Simulation summary

DFT (r2SCAN) predicts that Sb substituting for Hg in AgHg2TlS4 (I-42m) (1 in 8) has a ΔE_sub of 1.2 eV. DFT-LDA gives Tl substituting for Cd in Cd2SnO4 (Pbam) (1 in 8) (remark: doubtful: it includes the strain energy of another functional's geometry) a ΔE_sub of 1.4 eV. DFT (PBEsol) predicts that a Pd-for-Pt substitution in platinum monoboride (R-3m, #166) (sublattice concentration 1/14) has a ΔE_sub of 0.2 eV. SevenNet-0 (machine-learned potential) gives a Sn-for-As substitution (site 2 of 2) in Ca8As5S (I-4, #82) (sublattice concentration 1/10) a ΔE_sub of 1.5 eV. SG4 predicts that Li substituting for Ag in AgIn (P6/mmm) (1 in 18) (remark: doubtful: it includes the strain energy of another functional's geometry) has a ΔE_sub of -0.5 eV. DFT (PBEsol) gives V substituting for Nb (next to 2 Cu and 12 Nb) in Nb3Cu2 (I4/mmm) (1 in 15) a ΔE_sub of 0.0 eV. r2SCAN+SOC gives an Al-for-Pt substitution in PtSi2 (Fm-3m, #225) (sublattice concentration 1/16) a ΔE_sub of 3.2 eV. DFT (PBEsol) predicts that an Al-for-Ga substitution in BaPd3Ga2 (P6/mmm, #191) (sublattice concentration 1/12) has a ΔE_sub of -0.1 eV. PET-OMat-S (machine-learned potential) predicts that a Sc-for-Ca substitution (next to 12 Au and 2 Ca) in Ca2Au3Bi (P6/mmm, #191) (sublattice concentration 1/12) has a ΔE_sub of 0.2 eV. DFT-LDA gives a Mg-for-Si substitution (site 3 of 5) in SiGe (Pmm2, #25) (sublattice concentration 1/16) (remark: doubtful: it includes the strain energy of another functional's geometry) a ΔE_sub of 1.6 eV. hybrid DFT (HSE06) gives a Ni-for-Si substitution in Ir2Si (Pnma, #62) (sublattice concentration 1/8) a ΔE_sub of 2.6 eV. PET-MAD-S 1.6 (machine-learned potential) predicts that a Sc-for-Mg substitution (4-fold site) in Mg3Nb6O11 (P-3m1, #164) (sublattice concentration 1/6) has a ΔE_sub of -1.2 eV. r2SCAN+D3(BJ) predicts that a P-for-Se substitution (6-fold site) in As8Se3 (R-3m, #166) (sublattice concentration 1/12) has a ΔE_sub of 0.4 eV. DFT (PBEsol) gives Fe substituting for Si in C40 CrSi2 (P6222) (1 in 18) (remark: doubtful) a ΔE_sub of 1.3 eV. DFT (PBEsol) predicts that Sb substituting for Sn (site 1 of 2) in SnGe (P-4m2) (1 in 16) (remark: doubtful) has a ΔE_sub of 0.2 eV. hybrid DFT (HSE06) gives a Lu-for-Sc substitution in Sc3RuAl3Sn2 (P-62m, #189) (sublattice concentration 1/9) a ΔE_sub of 0.0 eV. optB88-vdW predicts that Sn substituting for In (site 1 of 5) in In5Ga3P8 (P1) (1 in 10) (remark: doubtful: it includes the strain energy of another functional's geometry) has a ΔE_sub of 1.1 eV. DFT (r2SCAN) gives a Cl-for-S substitution in RhBiS2 (R-3m, #166) (sublattice concentration 1/14) a ΔE_sub of 0.1 eV. hybrid DFT (HSE06) predicts that Na substituting for Zr in ZrPd3Ge2 (Pmc21) (1 in 4) has a ΔE_sub of 1.7 eV. OFR2 gives a Sb-for-Si substitution (site 3 of 3) in Fe4TiSi3 (P4/mmm, #123) (sublattice concentration 1/12) (remark: doubtful: it includes the strain energy of another functional's geometry) a ΔE_sub of 3.5 eV. vdW-DF2 gives a Ni-for-Cr substitution in PdCr2Te4 (I41/amd, #141) (sublattice concentration 1/8) (remark: doubtful: it includes the strain energy of another functional's geometry) a ΔE_sub of 0.2 eV. r2SCAN+SOC predicts that a Mo-for-Ta substitution in HfTaAg (P4/nmm, #129) (sublattice concentration 1/8) (remark: doubtful: it includes the strain energy of another functional's geometry) has a ΔE_sub of -0.3 eV. PET-OMAD-S (machine-learned potential) gives a Si-for-Al substitution in A15 Mo3Al (Pm-3n, #223) (sublattice concentration 1/8) a ΔE_sub of -0.6 eV. TM predicts that a Ga-for-Pt substitution (next to 3 Se and 3 Te) in Pt5Se6Te4 (P-3m1, #164) (sublattice concentration 1/20) (remark: doubtful: it includes the strain energy of another functional's geometry) has a ΔE_sub of -0.2 eV. DFT-LDA gives a Ga-for-Cd substitution in Mg3CdO4 (Pmn21, #31) (sublattice concentration 1/4) (remark: doubtful: it includes the strain energy of another functional's geometry) a ΔE_sub of -1.0 eV. r2SCAN+SOC predicts that an Al-for-Ge substitution (4-fold site) in La2AgZn4Ge3 (C222, #21) (sublattice concentration 1/9) has a ΔE_sub of -0.1 eV. DFT (r2SCAN) predicts that a Mg-for-Nb substitution in CrB-type niobium monoboride (sublattice concentration 1/14) has a ΔE_sub of 2.5 eV. DFT (PBEsol) gives a C-for-Al substitution in copper aluminate (I41/amd, #141) (sublattice concentration 1/8) a ΔE_sub of 6.5 eV. PET-OMat-S+D3(BJ) (machine-learned potential) predicts that a Te-for-As substitution in In6N2P3As (Cm, #8) (sublattice concentration 1/4) has a ΔE_sub of -0.4 eV. DFT (r2SCAN) predicts that a Bi-for-S substitution in kesterite-type copper zinc tin sulfide (sublattice concentration 1/16) has a ΔE_sub of 2.5 eV. DFT-LDA gives an O-for-N substitution in ScZrN (P3m1, #156) (sublattice concentration 1/9) (remark: doubtful: it includes the strain energy of another functional's geometry) a ΔE_sub of -1.7 eV. SevenNet-l3i5 (machine-learned potential) predicts that a P-for-Te substitution in Sc7Te (Cmcm, #63) (sublattice concentration 1/4) has a ΔE_sub of -0.8 eV.